1. Mg1 Sn3 Sr1 (#119): DFT-r2SCAN ΔHf -0.3 eV/atom
2. Li3 Na1 Se2 (#115): DFT-PBEsol mean atomic volume 20 Å^3/atom